## zircon-type ZrSiO$_{4}$, oxygen vacancy complexed with substitutional nitrogen on the oxygen site, charge 0, spin 1/2, about Cs symmetry
HSE06 results
remark: this charge is never the stable one
net spin on all the N atoms: 0.11 electrons
net spin on all the O atoms: 0.24 electrons
net spin on all the Si atoms: 0.46 electrons
net spin on all the Zr atoms: 0.20 electrons

## β-trisilicon tetranitride (P6$_{3}$/m), substitutional selenium on the nitrogen site, charge +2, spin 1/2, on the N site with 3 Si at a mean 1.73 Å, about C3h symmetry
DD-PBE0 on HSE06 geometries results
net spin on all the N atoms: 0.46 electrons
net spin on all the Se atoms: 0.53 electrons
net spin on all the Si atoms: 0.01 electrons

## rutile tin(IV) oxide, substitutional nitrogen on the oxygen site complexed with substitutional nitrogen on the oxygen site, charge -1, spin 1/2, about Cs symmetry
DD-PBE0 on HSE06 geometries results
net spin on all the N atoms: 0.96 electrons
net spin on all the O atoms: 0.06 electrons
net spin on all the Sn atoms: -0.02 electrons